AuSb [Fm-3m]; r²SCAN; net magnetic moment μ 0.00 Bohr magnetons per atom
Fe6Ge4Sc [R-3m]; r²SCAN; mean atomic volume 13.6 Å^3/atom
CaO6V3 [C2]; r²SCAN+U; heat of formation -2.70 eV per atom
O9Se3Te [Cc]; r²SCAN; shear modulus G 19 GPa; modulus of elasticity 45 GPa